Calculations on LaNbN2 (space group Pnma) with r2SCAN yield a La 5d PDOS per atom integrated over occupied states of 1.7, an occupied La 5d band center relative to the Fermi level of -3.30 eV, a La 4f PDOS per atom integrated over occupied states of 0.2, an occupied La 4f band center relative to the Fermi level of -2.58 eV, a Nb 4d PDOS per atom integrated over occupied states of 3.3 and an occupied Nb 4d band center relative to the Fermi level of -3.62 eV.
Calculations on MnNi2Cu (space group I4/mmm) with r2SCAN yield an average volume per atom of 11 Å3/atom.
Calculations on F$_{5}$K$_{4}$Tl (space group Immm, No. 71) with HSE06 yield a calculated minimum direct band gap of 4.60 eV, a calculated energy gap including spin-orbit interaction of 4.32 eV and a calculated minimum direct band gap with spin-orbit coupling of 4.32 eV.
Calculations on CrNb$_{2}$Ru (space group Fm-3m, No. 225) with r2SCAN yield an unscreened Drude plasma energy of 4.21 eV, a lowest plasmon frequency of 10.75 eV, a plasmonic quality factor −ε$_{1}$/ε$_{2}$ at 633 nm of 0.22, a solar absorptance α$_{s}$ (opaque) of 35 %, a visible transmittance T$_{vis}$ at a film thickness of 10 nm of 11 % and an average interband ε₂ between 800 and 2500 nm of 47.
With r²SCAN+rVV10, we obtain for C$_{10}$H$_{18}$N$_{8}$O$_{14}$U (space group P-1, No. 2) an elastic stiffness C45 of 0.4 GPa, an elastic stiffness C46 of 0.4 GPa and an elastic stiffness C56 of 2.6 GPa.
With r²SCAN+rVV10, we obtain for NiTe$_{6}$V$_{2}$ (space group C2/m, No. 12) a Ni-3d N(E$_{F}$) per eV per Ni atom of 0.28, a V-3d N(E$_{F}$) per eV per V atom of 0.63, a Te-5s N(E$_{F}$) per eV per Te atom of 0.005 and a Te-5p N(E$_{F}$) per eV per Te atom of 0.21.
Calculations on PdSnTi (space group P6$_{3}$/mmc, No. 194) with r2SCAN yield a Ti-3d N(E$_{F}$) per eV per Ti atom of 1.19, a Pd-4d N(E$_{F}$) per eV per Pd atom of 0.20, a Sn-5s N(E$_{F}$) per eV per Sn atom of 0.008 and a Sn-5p N(E$_{F}$) per eV per Sn atom of 0.20.
With r2SCAN, we obtain for O$_{8}$Pb$_{3}$Sr$_{2}$ (space group C2/m, No. 12) an energy above the convex hull of 0.0 meV atom⁻¹, a cohesive energy per atom of 4.39 eV per atom, a theoretical density of 7.20 g/cm³ and a SOC-corrected formation energy of -1.660 eV per atom.
With r2SCAN, we obtain for InMgNi (space group Fddd, No. 70) a Ni 3d PDOS per atom integrated over occupied states of 9.0, an occupied Ni 3d band center relative to the Fermi level of -1.74 eV, an In 5s PDOS per atom integrated over occupied states of 1.3, an occupied In 5s band center relative to the Fermi level of -6.05 eV, an In 5p PDOS per atom integrated over occupied states of 2.8 and an occupied In 5p band center relative to the Fermi level of -3.47 eV.
With r²SCAN+rVV10, we obtain for AgPb$_{2}$S$_{5}$U (space group Cmc2$_{1}$, No. 36) an average volume per atom of 25 Å3/atom.
Calculations on Ga$_{2}$O$_{9}$Y$_{4}$ (space group Pbcn, No. 60) with r2SCAN yield an O 2p PDOS per atom integrated over occupied states of 4.9 and a VBM-referenced center of mass of the occupied O 2p partial DOS of -1.79 eV.
Calculations on Br$_{8}$PuSr$_{2}$Tl (space group P2/m, No. 10) with r²SCAN+rVV10 yield an on-site magnetic moment m_Pu of 4.80 μB.